DFT results

Crystal; Functional; Remark; Reaction energy (each species adsorbed separately) [eV]
Langmuir–Hinshelwood step Al(CH3)3* + RuCl4* → Al(CH3)3Cl* + RuCl3* on Ru(0001); RPBE//rev-vdW-DF2; "this method puts whole depositions too far uphill; a bond is so stretched that an adsorbate may be little more than its pieces"; -0.44